Calculated properties

MgCuBe (P4122) | r2SCAN | theoretical band gap 0.00 eV
KBa2Te2 (P4/nmm) | r²SCAN+rVV10 | theoretical band gap 0.00 eV